According to HSE06 hybrid DFT, AgBiI4O12 (No. 9) has a calculated minimum direct band gap of 3.76 eV.
At the HSE06 hybrid DFT level, Ac3O4Br (No. 8) shows a calculated minimum direct band gap of 4.50 eV.